DFT-HSE06 run on Mg2HfO4 [Fd-3m] finished: theoretical largest energy gap near the Fermi level = 6.135 eV, theoretical occupied-unoccupied gap = 6.135 eV